Relaxed structures from a DFT study of SiMe3(NMe2) adsorbed on GaN(0001), with H on three in four of the top Ga atoms

They can include metastable forms and reference structures, such as a clean host or a free molecule. Learned potentials proposed many of the starting structures, and made any amorphous part.

A slab (C5Ga48H33N49Si), relaxed in r2SCAN+rVV10 with the first 57 atoms held:
136
Lattice="11.0056 0 0 -5.5028 9.5311 0 0 0 32" pbc="T T F"
H 1.828 0.011 5
H -0.904 1.589 5
H 1.828 3.166 5
H 7.331 3.188 5
H 4.598 4.766 5
H 7.331 6.343 5
H 1.828 6.365 5
H -0.904 7.943 5
H 1.828 9.52 5
N 7.339 0.003 6.02
N 4.586 1.589 5.953
N 10.085 1.589 6.02
N 1.836 3.18 6.02
N 7.339 3.174 6.02
N -0.917 4.766 5.953
N 4.582 4.766 6.02
N -3.667 6.357 6.02
N 1.836 6.351 6.02
N -0.921 7.943 6.02
N 4.586 7.943 5.953
N -3.667 9.528 6.02
Ga 3.708 0.068 6.603
Ga 0.917 1.589 6.64
Ga 6.341 1.589 6.603
Ga 3.708 3.109 6.603
Ga -1.795 3.245 6.603
Ga 0.839 4.766 6.603
Ga 6.42 4.766 6.64
Ga -1.795 6.286 6.603
Ga 3.708 6.422 6.603
Ga 0.917 7.943 6.64
Ga 6.341 7.943 6.603
Ga 3.708 9.463 6.603
N 3.668 0 8.559
N 9.171 0 8.559
N 0.917 1.589 8.559
N 6.42 1.589 8.559
N -1.834 3.177 8.559
N 3.668 3.177 8.559
N 0.917 4.766 8.559
N 6.42 4.766 8.559
N -1.834 6.354 8.559
N 3.668 6.354 8.559
N -4.586 7.943 8.559
N 0.917 7.943 8.559
Ga 1.834 0 9.197
Ga 7.337 0 9.197
Ga -0.917 1.589 9.197
Ga 4.586 1.589 9.197
Ga 1.834 3.177 9.197
Ga 7.337 3.177 9.197
Ga -0.917 4.766 9.197
Ga 4.586 4.766 9.197
Ga -3.668 6.354 9.197
Ga 1.834 6.354 9.197
Ga -0.917 7.943 9.197
Ga 4.586 7.943 9.197
N 1.83 0.006 11.132
N -0.912 1.595 11.135
N 1.827 3.175 11.135
N 7.338 3.184 11.135
N -0.917 4.766 11.148
N 4.593 4.767 11.132
N -3.666 6.347 11.135
N 1.827 6.356 11.135
N -0.912 7.937 11.135
N 1.831 9.524 11.132
N 4.585 1.588 11.164
N 4.586 7.943 11.165
Ga 9.159 0.029 11.771
Ga 0.915 1.591 11.819
Ga 6.451 1.59 11.768
Ga 3.652 3.203 11.768
Ga 9.169 3.174 11.796
Ga 0.921 4.766 11.797
Ga 6.423 4.767 11.82
Ga 3.65 6.329 11.772
Ga -1.836 6.358 11.798
Ga -4.554 7.939 11.772
Ga 0.916 7.94 11.821
Ga -1.849 9.503 11.769
N 9.157 0.02 13.734
N 0.916 1.589 13.733
N 6.443 1.582 13.73
N 3.663 3.2 13.73
N 9.162 3.167 13.736
N 0.931 4.763 13.738
N 6.42 4.767 13.734
N 3.658 6.332 13.734
N -1.839 6.367 13.739
N -4.561 7.945 13.735
N 0.918 7.942 13.735
N -1.852 9.514 13.732
Ga 4.585 1.588 13.997
Ga 4.586 7.942 14.001
Ga -0.917 4.766 14.243
Ga 1.818 0.024 14.485
Ga -0.902 1.596 14.469
Ga 1.828 3.163 14.461
Ga 7.328 3.191 14.461
Ga 4.614 4.767 14.485
Ga 7.335 6.337 14.475
Ga 1.821 6.364 14.474
Ga -0.901 7.943 14.465
Ga 1.822 9.506 14.485
H 7.344 0.011 16.037
H 10.084 1.589 16.024
H 1.859 3.162 16.02
H 7.314 3.161 16.019
H 4.578 4.763 16.037
H -3.672 6.358 16.029
H 1.839 6.354 16.029
H -0.919 7.969 16.023
H -3.67 9.53 16.037
H -0.019 4.162 16.32
H -1.872 4.269 16.334
H -0.853 5.818 16.374
C -0.913 4.742 16.562
H 0.256 1.528 18.136
H 8.739 1.621 18.104
Si -0.897 4.648 18.5
H 1.563 5.007 18.517
H 7.689 5.216 18.582
H 0.68 6.508 18.735
H -2.303 6.641 18.738
C 0.209 2.165 19.03
C 8.807 2.258 18.997
H 7.94 2.919 19.005
N -0.964 3.023 19.028
C 0.698 5.452 19.013
C -2.401 5.595 19.041
H 1.123 2.757 19.07
H 0.194 1.509 19.909
H 8.743 1.609 19.878
H 0.848 5.386 20.093
H -2.522 5.564 20.126

A slab (C5Ga48H33N49Si), relaxed in r2SCAN+rVV10 with the first 57 atoms held:
136
Lattice="11.0056 0 0 -5.5028 9.5311 0 0 0 32" pbc="T T F"
H 1.828 0.011 5
H -0.904 1.589 5
H 1.828 3.166 5
H 7.331 3.188 5
H 4.598 4.766 5
H 7.331 6.343 5
H 1.828 6.365 5
H -0.904 7.943 5
H 1.828 9.52 5
N 7.339 0.003 6.02
N 4.586 1.589 5.953
N 10.085 1.589 6.02
N 1.836 3.18 6.02
N 7.339 3.174 6.02
N -0.917 4.766 5.953
N 4.582 4.766 6.02
N -3.667 6.357 6.02
N 1.836 6.351 6.02
N -0.921 7.943 6.02
N 4.586 7.943 5.953
N -3.667 9.528 6.02
Ga 3.708 0.068 6.603
Ga 0.917 1.589 6.64
Ga 6.341 1.589 6.603
Ga 3.708 3.109 6.603
Ga -1.795 3.245 6.603
Ga 0.839 4.766 6.603
Ga 6.42 4.766 6.64
Ga -1.795 6.286 6.603
Ga 3.708 6.422 6.603
Ga 0.917 7.943 6.64
Ga 6.341 7.943 6.603
Ga 3.708 9.463 6.603
N 3.668 0 8.559
N 9.171 0 8.559
N 0.917 1.589 8.559
N 6.42 1.589 8.559
N -1.834 3.177 8.559
N 3.668 3.177 8.559
N 0.917 4.766 8.559
N 6.42 4.766 8.559
N -1.834 6.354 8.559
N 3.668 6.354 8.559
N -4.586 7.943 8.559
N 0.917 7.943 8.559
Ga 1.834 0 9.197
Ga 7.337 0 9.197
Ga -0.917 1.589 9.197
Ga 4.586 1.589 9.197
Ga 1.834 3.177 9.197
Ga 7.337 3.177 9.197
Ga -0.917 4.766 9.197
Ga 4.586 4.766 9.197
Ga -3.668 6.354 9.197
Ga 1.834 6.354 9.197
Ga -0.917 7.943 9.197
Ga 4.586 7.943 9.197
N 1.829 0.006 11.132
N -0.912 1.595 11.135
N 1.827 3.175 11.135
N 7.339 3.184 11.135
N -0.917 4.766 11.148
N 4.594 4.767 11.132
N 7.34 6.347 11.135
N 1.827 6.355 11.135
N -0.912 7.937 11.135
N 1.831 9.524 11.132
N 4.586 1.589 11.164
N 4.586 7.943 11.165
Ga 9.159 0.029 11.772
Ga 0.915 1.591 11.82
Ga 6.452 1.591 11.769
Ga 3.651 3.204 11.768
Ga 9.169 3.174 11.798
Ga 0.921 4.765 11.796
Ga 6.423 4.766 11.821
Ga 3.65 6.329 11.771
Ga -1.836 6.357 11.797
Ga -4.554 7.939 11.772
Ga 0.916 7.94 11.819
Ga -1.849 9.504 11.768
N 9.157 0.02 13.735
N 0.916 1.588 13.734
N 6.444 1.582 13.732
N 3.663 3.201 13.73
N 9.163 3.166 13.739
N 0.931 4.763 13.736
N 6.42 4.766 13.735
N 3.658 6.332 13.734
N -1.84 6.367 13.738
N -4.561 7.945 13.735
N 0.917 7.942 13.733
N -1.852 9.515 13.73
Ga 4.586 1.589 13.997
Ga 4.586 7.943 14.001
Ga -0.918 4.766 14.244
Ga 1.819 0.024 14.485
Ga -0.901 1.596 14.475
Ga 1.827 3.162 14.461
Ga 7.329 3.191 14.464
Ga 4.613 4.768 14.485
Ga 7.335 6.337 14.474
Ga 1.819 6.364 14.469
Ga -0.902 7.944 14.461
Ga 1.821 9.505 14.485
H 7.338 0 16.037
H 10.087 1.585 16.029
H 1.86 3.167 16.02
H 7.316 3.162 16.023
H 4.573 4.766 16.037
H -3.67 6.357 16.029
H 1.834 6.353 16.024
H -0.919 7.971 16.019
H -3.662 9.526 16.037
H 0.012 4.218 16.332
H -0.885 5.844 16.33
H -1.842 4.255 16.369
C -0.9 4.776 16.563
H 2.448 5.305 18.144
H 1.146 7.471 18.107
Si -0.836 4.818 18.502
H -2.495 6.669 18.536
H 0.026 2.486 18.556
H 9.285 2.544 18.728
H 7.746 5.1 18.724
C -0.791 3.036 19.027
C 1.871 5.042 19.041
C -2.391 5.695 19.018
N 0.554 5.656 19.042
C 0.63 7.107 19.006
H -0.367 7.548 19.024
H 1.792 3.955 19.086
H 2.441 5.373 19.917
H 1.177 7.477 19.881
H -0.689 2.943 20.111
H -2.426 5.839 20.099

A slab (C5Ga48H33N49Si), relaxed in r2SCAN+rVV10 with the first 57 atoms held:
136
Lattice="11.0056 0 0 -5.5028 9.5311 0 0 0 32" pbc="T T F"
H 1.828 0.011 5
H -0.904 1.589 5
H 1.828 3.166 5
H 7.331 3.188 5
H 4.598 4.766 5
H 7.331 6.343 5
H 1.828 6.365 5
H -0.904 7.943 5
H 1.828 9.52 5
N 7.339 0.003 6.02
N 4.586 1.589 5.953
N 10.085 1.589 6.02
N 1.836 3.18 6.02
N 7.339 3.174 6.02
N -0.917 4.766 5.953
N 4.582 4.766 6.02
N -3.667 6.357 6.02
N 1.836 6.351 6.02
N -0.921 7.943 6.02
N 4.586 7.943 5.953
N -3.667 9.528 6.02
Ga 3.708 0.068 6.603
Ga 0.917 1.589 6.64
Ga 6.341 1.589 6.603
Ga 3.708 3.109 6.603
Ga -1.795 3.245 6.603
Ga 0.839 4.766 6.603
Ga 6.42 4.766 6.64
Ga -1.795 6.286 6.603
Ga 3.708 6.422 6.603
Ga 0.917 7.943 6.64
Ga 6.341 7.943 6.603
Ga 3.708 9.463 6.603
N 3.668 0 8.559
N 9.171 0 8.559
N 0.917 1.589 8.559
N 6.42 1.589 8.559
N -1.834 3.177 8.559
N 3.668 3.177 8.559
N 0.917 4.766 8.559
N 6.42 4.766 8.559
N -1.834 6.354 8.559
N 3.668 6.354 8.559
N -4.586 7.943 8.559
N 0.917 7.943 8.559
Ga 1.834 0 9.197
Ga 7.337 0 9.197
Ga -0.917 1.589 9.197
Ga 4.586 1.589 9.197
Ga 1.834 3.177 9.197
Ga 7.337 3.177 9.197
Ga -0.917 4.766 9.197
Ga 4.586 4.766 9.197
Ga -3.668 6.354 9.197
Ga 1.834 6.354 9.197
Ga -0.917 7.943 9.197
Ga 4.586 7.943 9.197
N 1.832 3.176 11.133
N 7.333 3.186 11.136
N 4.591 4.777 11.131
N 1.838 6.361 11.136
N 7.33 6.356 11.135
N -0.91 7.939 11.134
N 4.587 7.938 11.137
N -3.675 9.527 11.133
N 1.834 9.52 11.134
N 4.586 1.587 11.162
N 10.09 1.583 11.154
N -0.917 4.771 11.16
Ga 0.937 1.584 11.787
Ga 6.451 1.583 11.764
Ga 3.663 3.212 11.762
Ga 9.156 3.175 11.757
Ga 0.943 4.776 11.777
Ga 6.414 4.778 11.818
Ga -1.854 6.378 11.783
Ga 3.672 6.359 11.82
Ga 0.919 7.937 11.824
Ga 6.41 7.939 11.82
Ga -1.851 9.5 11.768
Ga 3.661 9.501 11.79
N 0.931 1.587 13.729
N 6.44 1.589 13.723
N 3.659 3.196 13.72
N 0.94 4.763 13.731
N 6.416 4.773 13.73
N -1.844 6.376 13.739
N 3.671 6.352 13.738
N -4.583 7.946 13.738
N 0.919 7.942 13.739
N -1.845 9.508 13.729
N 3.652 9.516 13.74
N 9.157 3.176 13.754
Ga 4.581 1.586 13.992
Ga -0.906 4.792 14.102
Ga 10.093 1.559 14.165
Ga 1.845 3.173 14.452
Ga 7.286 3.205 14.459
Ga 4.594 4.79 14.478
Ga 1.859 6.376 14.473
Ga 7.312 6.361 14.476
Ga -0.889 7.942 14.485
Ga 4.597 7.92 14.477
Ga -3.678 9.507 14.478
Ga 1.821 9.509 14.48
H 1.852 0.052 16.03
H 7.314 0.051 16.032
H 1.841 3.155 16.006
H 7.311 3.155 16.014
H 4.577 4.706 16.029
H -3.655 6.334 16.028
H 1.81 6.327 16.026
H -0.927 7.963 16.036
H 4.582 7.961 16.03
H 9.138 1.844 16.215
H 0.001 1.877 16.157
H -0.03 4.68 16.278
H -1.868 4.646 16.351
C -0.913 1.726 16.749
C -0.927 4.691 16.915
H 10.126 0.716 17.158
H -0.925 5.649 17.436
Si -0.883 3.16 18.002
H 1.451 4.867 18.105
H 7.698 2.984 18.4
H 2.542 3.506 18.37
C 1.679 4.044 18.782
C 8.585 3.013 19.038
N 0.533 3.172 18.958
H 1.623 1.425 19.454
H 8.587 2.102 19.64
H 8.493 3.863 19.716
H 1.98 4.474 19.746
C 0.812 2.057 19.842
H -0.071 1.426 19.967
H 1.11 2.411 20.837

A slab (C5Ga48H33N49Si), relaxed in r2SCAN+rVV10 with the first 57 atoms held:
136
Lattice="11.0056 0 0 -5.5028 9.5311 0 0 0 32" pbc="T T F"
H 1.828 0.011 5
H -0.904 1.589 5
H 1.828 3.166 5
H 7.331 3.188 5
H 4.598 4.766 5
H 7.331 6.343 5
H 1.828 6.365 5
H -0.904 7.943 5
H 1.828 9.52 5
N 7.339 0.003 6.02
N 4.586 1.589 5.953
N 10.085 1.589 6.02
N 1.836 3.18 6.02
N 7.339 3.174 6.02
N -0.917 4.766 5.953
N 4.582 4.766 6.02
N -3.667 6.357 6.02
N 1.836 6.351 6.02
N -0.921 7.943 6.02
N 4.586 7.943 5.953
N -3.667 9.528 6.02
Ga 3.708 0.068 6.603
Ga 0.917 1.589 6.64
Ga 6.341 1.589 6.603
Ga 3.708 3.109 6.603
Ga -1.795 3.245 6.603
Ga 0.839 4.766 6.603
Ga 6.42 4.766 6.64
Ga -1.795 6.286 6.603
Ga 3.708 6.422 6.603
Ga 0.917 7.943 6.64
Ga 6.341 7.943 6.603
Ga 3.708 9.463 6.603
N 3.668 0 8.559
N 9.171 0 8.559
N 0.917 1.589 8.559
N 6.42 1.589 8.559
N -1.834 3.177 8.559
N 3.668 3.177 8.559
N 0.917 4.766 8.559
N 6.42 4.766 8.559
N -1.834 6.354 8.559
N 3.668 6.354 8.559
N -4.586 7.943 8.559
N 0.917 7.943 8.559
Ga 1.834 0 9.197
Ga 7.337 0 9.197
Ga -0.917 1.589 9.197
Ga 4.586 1.589 9.197
Ga 1.834 3.177 9.197
Ga 7.337 3.177 9.197
Ga -0.917 4.766 9.197
Ga 4.586 4.766 9.197
Ga -3.668 6.354 9.197
Ga 1.834 6.354 9.197
Ga -0.917 7.943 9.197
Ga 4.586 7.943 9.197
N 1.826 0.001 11.135
N -0.912 1.583 11.136
N 1.831 3.169 11.132
N 7.332 3.183 11.132
N 4.59 4.771 11.134
N 1.835 6.361 11.134
N 7.33 6.352 11.135
N -0.91 7.943 11.132
N 4.586 7.943 11.148
N 1.837 9.524 11.135
N 4.586 1.588 11.165
N -0.918 4.765 11.164
Ga 9.17 0.003 11.799
Ga 0.916 1.585 11.821
Ga 6.451 1.585 11.772
Ga 9.157 3.148 11.769
Ga 3.656 3.205 11.77
Ga 0.948 4.767 11.768
Ga 6.418 4.767 11.819
Ga -1.851 6.38 11.768
Ga 3.666 6.351 11.796
Ga -4.582 7.942 11.798
Ga 0.92 7.943 11.82
Ga -1.853 9.505 11.772
N 9.166 0.012 13.741
N 0.917 1.587 13.736
N 6.444 1.59 13.735
N 3.654 3.196 13.733
N 9.153 3.159 13.732
N 0.94 4.758 13.729
N 6.419 4.765 13.732
N 3.658 6.343 13.735
N -1.84 6.377 13.73
N -4.572 7.94 13.739
N 0.917 7.943 13.734
N -1.845 9.508 13.735
Ga 4.585 1.587 14.001
Ga -0.918 4.764 13.997
Ga 4.585 7.941 14.244
Ga 1.82 0.009 14.475
Ga -0.901 1.587 14.466
Ga 1.822 3.151 14.484
Ga 7.32 3.2 14.485
Ga 4.6 4.772 14.467
Ga 7.33 6.338 14.461
Ga 1.824 6.367 14.46
Ga -0.889 7.943 14.485
Ga 1.832 9.513 14.475
H 7.333 0.002 16.03
H -0.918 1.614 16.024
H 1.841 3.188 16.036
H 7.334 3.175 16.037
H 4.581 4.765 16.021
H -3.644 6.337 16.02
H 1.809 6.338 16.018
H -0.925 7.939 16.037
H -3.665 9.529 16.03
H 5.477 7.325 16.314
H 3.623 7.446 16.322
H 4.655 8.985 16.396
C 4.585 7.906 16.564
H 3.199 4.737 18.044
H 5.716 4.619 18.114
Si 4.588 7.76 18.5
H -3.955 8.096 18.536
H 2.174 8.351 18.573
H 0.678 0.068 18.794
H 8.702 0.229 18.779
C 3.258 5.372 18.939
H 2.398 6.041 18.933
C 5.665 5.255 19.008
N 4.5 6.124 18.989
C -4.818 8.534 19.042
H 6.584 5.838 19.06
C 3.088 8.708 19.052
H 3.174 4.722 19.818
H 5.632 4.599 19.885
H -4.672 8.436 20.12
H 2.955 8.648 20.134

A slab (C5Ga48H33N49Si), relaxed in r2SCAN+rVV10 with the first 57 atoms held:
136
Lattice="11.0056 0 0 -5.5028 9.5311 0 0 0 32" pbc="T T F"
H 1.828 0.011 5
H -0.904 1.589 5
H 1.828 3.166 5
H 7.331 3.188 5
H 4.598 4.766 5
H 7.331 6.343 5
H 1.828 6.365 5
H -0.904 7.943 5
H 1.828 9.52 5
N 7.339 0.003 6.02
N 4.586 1.589 5.953
N 10.085 1.589 6.02
N 1.836 3.18 6.02
N 7.339 3.174 6.02
N -0.917 4.766 5.953
N 4.582 4.766 6.02
N -3.667 6.357 6.02
N 1.836 6.351 6.02
N -0.921 7.943 6.02
N 4.586 7.943 5.953
N -3.667 9.528 6.02
Ga 3.708 0.068 6.603
Ga 0.917 1.589 6.64
Ga 6.341 1.589 6.603
Ga 3.708 3.109 6.603
Ga -1.795 3.245 6.603
Ga 0.839 4.766 6.603
Ga 6.42 4.766 6.64
Ga -1.795 6.286 6.603
Ga 3.708 6.422 6.603
Ga 0.917 7.943 6.64
Ga 6.341 7.943 6.603
Ga 3.708 9.463 6.603
N 3.668 0 8.559
N 9.171 0 8.559
N 0.917 1.589 8.559
N 6.42 1.589 8.559
N -1.834 3.177 8.559
N 3.668 3.177 8.559
N 0.917 4.766 8.559
N 6.42 4.766 8.559
N -1.834 6.354 8.559
N 3.668 6.354 8.559
N -4.586 7.943 8.559
N 0.917 7.943 8.559
Ga 1.834 0 9.197
Ga 7.337 0 9.197
Ga -0.917 1.589 9.197
Ga 4.586 1.589 9.197
Ga 1.834 3.177 9.197
Ga 7.337 3.177 9.197
Ga -0.917 4.766 9.197
Ga 4.586 4.766 9.197
Ga -3.668 6.354 9.197
Ga 1.834 6.354 9.197
Ga -0.917 7.943 9.197
Ga 4.586 7.943 9.197
N 1.836 0.007 11.135
N -0.91 1.589 11.132
N 4.586 1.589 11.148
N 1.837 3.17 11.135
N 7.33 3.178 11.135
N 4.591 4.76 11.136
N 7.334 6.346 11.132
N 1.83 6.36 11.132
N -0.912 7.948 11.134
N 1.827 9.529 11.135
N -0.917 4.765 11.165
N 4.586 7.942 11.164
Ga 9.154 0.026 11.768
Ga 0.92 1.589 11.82
Ga 6.424 1.588 11.798
Ga 3.667 3.18 11.799
Ga 9.153 3.151 11.772
Ga 0.948 4.762 11.772
Ga 6.419 4.763 11.821
Ga 3.654 6.325 11.769
Ga -1.847 6.382 11.771
Ga -4.554 7.944 11.768
Ga 0.915 7.945 11.819
Ga -1.837 9.528 11.796
N 9.166 0.023 13.73
N 0.917 1.589 13.734
N 6.434 1.586 13.738
N 3.663 3.189 13.74
N 9.161 3.154 13.735
N 0.942 4.767 13.735
N 6.421 4.765 13.735
N 3.651 6.336 13.732
N -1.848 6.373 13.733
N -4.562 7.935 13.73
N 0.917 7.942 13.732
N -1.844 9.52 13.736
Ga -0.917 4.765 14.001
Ga 4.585 7.941 13.997
Ga 4.586 1.588 14.244
Ga 1.825 0.013 14.46
Ga -0.889 1.59 14.485
Ga 1.832 3.159 14.475
Ga 7.323 3.187 14.475
Ga 4.602 4.765 14.465
Ga 7.325 6.329 14.485
Ga 1.818 6.378 14.485
Ga -0.902 7.95 14.467
Ga 1.828 9.516 14.46
H 10.081 1.585 16.037
H 1.831 3.179 16.03
H 7.341 3.176 16.029
H 4.585 4.791 16.024
H -3.661 6.365 16.037
H 1.833 6.353 16.037
H -0.92 7.942 16.022
H -3.692 9.514 16.019
H 1.86 9.516 16.019
H 5.492 0.995 16.318
H 3.636 1.07 16.327
H 4.629 2.635 16.388
C 4.586 1.556 16.563
H -2.211 7.906 18.084
H 0.311 7.868 18.096
Si 4.598 1.433 18.5
H 7.047 1.853 18.529
H 2.165 1.94 18.573
H 6.127 3.329 18.763
H 3.142 3.385 18.768
C 3.067 2.332 19.049
C 6.171 2.27 19.028
C -2.15 8.538 18.981
C 0.26 8.5 18.993
H 1.16 9.113 19.026
H -3.031 9.179 19.002
N -0.932 9.331 19.006
H 0.269 7.841 19.869
H -2.191 7.881 19.857
H 6.32 2.194 20.107
H 2.937 2.275 20.131
